scheelite-type barium tungstate, +1% (001) biaxial strain by PBEsol → strain energy per atom 1.094 meV per atom, average in-plane stress (σxx + σyy)/2 (tensile > 0) 1.050 GPa
AcCsSe2 [P63/mmc], +0.8% (11-20) biaxial strain by MACE-MPA-0 (machine-learned potential) → strain energy per atom 0.813 meV per atom, average in-plane stress (σxx + σyy)/2 (tensile > 0) 0.412 GPa
In4As2PSb [I-4], +1% biaxial strain in the (001) plane by PET-MAD-S 1.6 (machine-learned potential) → strain energy per atom 1.201 meV per atom, average in-plane stress (σxx + σyy)/2 (tensile > 0) 0.657 GPa
Si3Ge7 [R3m], -2% (0001) biaxial strain by GFN1-xTB (tight binding) → strain energy per atom 9.483 meV per atom, average in-plane stress (σxx + σyy)/2 (tensile > 0) -3.285 GPa
AlGa2P3 [I-4m2], +3% biaxial strain parallel to (001), zero out-of-plane strain by r2SCAN → strain energy per atom 21.12 meV per atom, average in-plane stress (σxx + σyy)/2 (tensile > 0) 5.365 GPa
wurtzite-stannite Cu2MgSiSe4, +2.4% axial strain along [010] at fixed cross-section by PBEsol → strain energy per atom 3.660 meV per atom, σ_uniaxial (tensile > 0) 2.236 GPa
La2MgSiO6 [I4/m], +2.4% biaxial strain parallel to (001), zero out-of-plane strain by MACE-MPA-0 (machine-learned potential) → strain energy per atom 15.29 meV per atom, average in-plane stress (σxx + σyy)/2 (tensile > 0) 8.468 GPa
alpha-Al4SiC4, -0.75% (0001) biaxial strain by PET-OMAD-S (machine-learned potential) → strain energy per atom 1.808 meV per atom, average in-plane stress (σxx + σyy)/2 (tensile > 0) -3.496 GPa